DFT results

Sc₃In₂GaN₆ in P2/m by PBEsol (remark: doubtful) -> reciprocal of the direction-averaged inverse hole effective mass 0.558 mₑ
Bi2Sb2S3Te2Se in Cm by r2SCAN (remark: doubtful) -> reciprocal of the direction-averaged inverse hole effective mass 0.407 mₑ
In2SeS in R3m, sheet, 1 layer by r2SCAN+D3(BJ) -> reciprocal of the direction-averaged inverse hole effective mass 3.903 mₑ
gamma-gallium selenide, ultrathin sheet, 1-layer-thick film by LDA -> reciprocal of the direction-averaged inverse hole effective mass 2.636 mₑ
CdMnCl₄ in C2/m by rev-vdW-DF2 (remark: doubtful) -> reciprocal of the direction-averaged inverse hole effective mass 1.624 mₑ
TiBr₃Cl in P2 by vdW-DF-cx (remark: doubtful) -> reciprocal of the direction-averaged inverse hole effective mass 1.807 mₑ
Sc3GaBAl3N8 in Pm by r2SCAN -> reciprocal of the direction-averaged inverse hole effective mass 1.521 mₑ
WMoS₂Se₂ in Pm, ultrathin sheet, 1-layer-thick film by GLLB-SC -> reciprocal of the direction-averaged inverse hole effective mass 0.491 mₑ
ScGeBiTe₄ in R3m by r2SCAN+rVV10 -> reciprocal of the direction-averaged inverse hole effective mass 0.334 mₑ
Ge₂Bi₃SbTe₈ in Pm by LDA -> reciprocal of the direction-averaged inverse hole effective mass 0.082 mₑ
Mg₃ZnGe₄O₁₂ in C2 by PBE -> reciprocal of the direction-averaged inverse hole effective mass 2.056 mₑ, mixing enthalpy with respect to C2/c MgGeO₃ and C2/c ZnGeO₃ 2.795 meV atom⁻¹
InGaS2, sheet by PBEsol+D3 -> reciprocal of the direction-averaged inverse hole effective mass 4.103 mₑ
Zn₃SSeTe in P3m1 by PBE+D3(BJ) -> reciprocal of the direction-averaged inverse hole effective mass 0.237 mₑ
Zn₃F₂Br₄ in I4/mmm by PBEsol (remark: doubtful) -> reciprocal of the direction-averaged inverse hole effective mass 1.127 mₑ
Zr₂Se₃S₃ in Pm by PBE+D3(BJ) (remark: doubtful: the gap is so narrow that the bands may be inverted) -> reciprocal of the direction-averaged inverse hole effective mass 0.356 mₑ
Sc₆Ga₂AlInN₁₀ in Amm2 by PBEsol (remark: doubtful: the gap is so narrow that the bands may be inverted) -> reciprocal of the direction-averaged inverse hole effective mass 0.492 mₑ